Within r²SCAN+D3(BJ), Bi4S3Te3 [Cm] (-3% biaxial strain in the (0001) plane) is found to have a hole effective mass (harmonic mean over directions) of 0.467 m₀, a strain energy of 15.70 meV atom⁻¹ and a mean in-plane normal stress in the tension-positive convention of -2.846 GPa.

CuInW$_{2}$O$_{8}$ [#15] was studied in r2SCAN, where its hole effective mass (harmonic mean over directions) equals 1.885 m₀.

Within TASK, ScBN2 [R3m] (remark: doubtful) is found to have a hole effective mass (harmonic mean over directions) of 0.692 m₀.

Within GLLB-SC, Na2InBiI6 [R3] (biaxially strained by +0.5% in the (0001) plane) is found to have a hole effective mass (harmonic mean over directions) of 0.517 m₀.

Within optB88-vdW, CS$_{2}$ (carbon bisulfide) [#60] (at p = 2 GPa) is found to have a hole effective mass (harmonic mean over directions) of 0.810 m₀.

C$_{4}$H$_{12}$F$_{4}$O$_{2}$Se$_{2}$Sn$_{2}$ [#2] (at p = 1.5 GPa) was studied in r²SCAN+D3(BJ), where its hole effective mass (harmonic mean over directions) equals 1.951 m₀.

Within r²SCAN+D3(BJ), C$_{10}$H$_{6}$S$_{2}$ [#2] (at p = 1.5 GPa) (remark: doubtful) is found to have a hole effective mass (harmonic mean over directions) of 2.446 m₀.

AuAlGeSe$_{4}$ [#82] was studied in r2SCAN (remark: doubtful), where its hole effective mass (harmonic mean over directions) equals 1.347 m₀.

Within PBEsol, Cs$_{6}$AgAuSe$_{2}$ [#187] is found to have a hole effective mass (harmonic mean over directions) of 2.607 m₀.

Within N12, InGaS3 [R3m] (remark: doubtful) is found to have a hole effective mass (harmonic mean over directions) of 1.539 m₀.

C$_{2}$H$_{12}$Ga$_{2}$N$_{2}$ [#14] (shear strain of +1.5% between the [001] and [010] directions) was studied in r²SCAN+rVV10 (remark: doubtful), where its hole effective mass (harmonic mean over directions) equals 3.720 m₀.

Within PBEsol, NaAlS$_{2}$ [#166] (lattice parameters set to AgAlS$_{2}$ values) is found to have a hole effective mass (harmonic mean over directions) of 0.752 m₀.